{"formula": "gas-phase reaction Sb(OEt)3 → SbH(OEt)2 + MeCHO", "xc": "ωB97M(2)//PBE0-D3(BJ)", "remark": "not checked against measurements", "activation enthalpy at 298 K (one step) [kJ/mol]": 184.2}
{"formula": "ScBe5", "sg": "P6/mmm", "case": "r2SCAN structure", "xc": "HSE06 hybrid DFT", "mean Fermi velocity [×10⁵ m/s]": 8.17}
{"formula": "amorphous Ga2O3", "case": "O atom (bonded to 3 Ga; 2.72 Å from the defect) at an O vacancy (charge 0; the missing O was bonded to 3 Ga; nearest metals Ga at 1.1 Å, Ga at 1.7 Å, Ga at 2.6 Å, Ga at 3.1 Å and Ga at 3.5 Å)", "xc": "HSE06 on r2SCAN geometries", "remark": "such values missed their lab check; a learned potential made the glass", "quadrupole coupling C_Q of ¹⁷O [MHz]": 6.82}
{"formula": "ordered Hf0.5Zr0.5O2", "sg": "Pc, No. 7", "case": "V_Zr-V_O, polar orthorhombic phase, Hf and Zr in alternate (001) planes, charge -3, spin 1/2, on the O site with 1 Hf and 2 Zr at a mean 2.11 Å, about C1 symmetry, nucleus: Hf with 6 O at 2.02 to 2.22 Å, 3.53 Å from the atom with the most spin", "xc": "PBEsol on HSE06 geometries", "net spin on the atom (in its Voronoi cell) [electrons]": 0.271}
{"formula": "the gas-phase ion-pair formation e⁻ + ZrOBr2 → ZrBr2⁺ + O⁻ + e⁻", "xc": "CCSD(T)//ωB97X-D3(BJ)", "remark": "not checked against measurements", "thermochemical threshold energy at 0 K [eV]": 13.51}
{"formula": "bare W(110) surface", "case": "reaction MoCp2H2 → MoH(C5H5)2* + H* (MoCp2H2 = bis(cyclopentadienyl)dihydridomolybdenum) at a full inhibitor layer of bis(dimethylamino)dimethylsilane (bound by SiMe2(NMe2)2 → SiC4H12N* + C2H6N*; 1.3 per nm²), surface cell area 1.48 nm²", "xc": "r2SCAN+rVV10", "remark": "the inhibitors move aside, over an unknown barrier", "reacting Mo-H distance at the transition state [Å]": 2.21, "reacting H-W distance at the transition state [Å]": 1.82}
{"formula": "amorphous InZnO_x (In/Zn = 1/1)", "case": "O atom (bonded to 2 In and 2 Zn; 2.90 Å from the defect) at an O vacancy (charge 0; the missing O was bonded to 3 In; nearest metals In at 1.8 Å, In at 1.9 Å, In at 2.7 Å, Zn at 3.0 Å and Zn at 3.3 Å)", "xc": "r2SCAN meta-GGA", "remark": "such values missed their lab check; a learned potential made the glass", "quadrupole coupling C_Q of ¹⁷O [MHz]": 2.30, "field-gradient asymmetry η": 0.29}
{"formula": "glassy Al2O3", "case": "one H2 molecule, lowest-energy site in one cell, centered 2.46 Å from the nearest atom of the pristine glass, shortest contact H–O 2.15 Å", "xc": "r2SCAN on r2SCAN+rVV10 geometries", "remark": "not checked against measurements; a learned potential made the glass", "solution energy (from the free gas, negative if bound) [eV]": 0.06}
{"formula": "the reaction Al(CH3CH(CH2)CH3)I2* → AlI2* + CH3CH(CH2)CH3* on Al-terminated Al3Ti(110)", "xc": "RPBE//rev-vdW-DF2", "remark": "this method puts whole depositions too far uphill; an adsorbate has partly split", "reaction energy (each species adsorbed separately) [eV]": 0.00}
{"formula": "Al(Me-amd)(C2H5)* → Al(Me-amd)* + C2H5* on the Al/Rh-terminated RhAl(110) surface", "case": "Me-amd: N,N'-dimethylacetamidinate", "xc": "RPBE//rev-vdW-DF2", "remark": "this method puts whole depositions too far uphill", "reaction energy (each species adsorbed separately) [eV]": -0.27}
{"formula": "a shorted capacitor of wurtzite Al0.67Sc0.33N (0001) between Al(111) electrodes", "case": "8 cation planes thick, ordered alloy with zigzag chains of the rarer cation, fcc Al strained to fit the film, abrupt single-domain model, with 1 N added for each outermost cation at its top interface, polarized toward the top interface, at the interface that the polarization points toward", "xc": "r2SCAN+rVV10", "remark": "not checked against measurements; an electrode reconstructed", "areal density of contacts from the film's N to the electrode's Al [per nm²]": 36.2, "shortest length of contacts from the film's N to the electrode's Al [Å]": 1.89, "mean length of contacts from the film's N to the electrode's Al [Å]": 1.99, "areal density of contacts from the film's Al to the electrode's Al [per nm²]": 7.2, "shortest length of contacts from the film's Al to the electrode's Al [Å]": 2.72, "mean length of contacts from the film's Al to the electrode's Al [Å]": 2.72}
{"formula": "post-reactive complex for InF3 + Zn(C2H5)2 → In(C2H5)F2 + Zn(C2H5)F (ligand exchange, gas phase)", "case": "singlet spin state", "xc": "ωB97M-V//ωB97X-D3(BJ)", "remark": "not checked against measurements", "enthalpy at 298 K relative to the separated reactants [kJ/mol]": -250.6}